orthorhombic Nb₅B₈Cl₂ [Immm] by r²SCAN+rVV10 => spin polarisation of the current, negative for the minority spin 0.0 %, root-mean-square Fermi velocity 5.58 10⁵ m/s, lowest plasma frequency of any direction 0.62 eV, resistivity times mean free path 13.7 10⁻¹⁶ Ω m², resistivity times mean free path, along the best axis 8.3 10⁻¹⁶ Ω m², resistivity times mean free path, along the worst axis 576.8 10⁻¹⁶ Ω m²
orthorhombic PdK₂H₃ [Immm] by r²SCAN+rVV10 => spin polarisation of the current, negative for the minority spin 0.0 %, root-mean-square Fermi velocity 7.33 10⁵ m/s, lowest plasma frequency of any direction 1.02 eV, resistivity times mean free path 34.0 10⁻¹⁶ Ω m², resistivity times mean free path, along the best axis 15.0 10⁻¹⁶ Ω m², resistivity times mean free path, along the worst axis 223.2 10⁻¹⁶ Ω m²
rhombohedral Zr₃O [R32] by r²SCAN+rVV10 => spin polarisation of the current, negative for the minority spin 0.0 %, root-mean-square Fermi velocity 2.41 10⁵ m/s, lowest plasma frequency of any direction 1.40 eV, resistivity times mean free path 42.7 10⁻¹⁶ Ω m², resistivity times mean free path, along the best axis 27.4 10⁻¹⁶ Ω m², resistivity times mean free path, along the worst axis 59.4 10⁻¹⁶ Ω m²
tetragonal CuMnLiGe₂ [P4/nmm] by r²SCAN => spin polarisation of the current, negative for the minority spin 0.0 %, lowest plasma frequency of any direction 2.00 eV, highest plasma frequency of any direction 3.22 eV, resistivity times mean free path 27.3 10⁻¹⁶ Ω m², resistivity times mean free path, along the best axis 22.3 10⁻¹⁶ Ω m², resistivity times mean free path, along the worst axis 48.9 10⁻¹⁶ Ω m²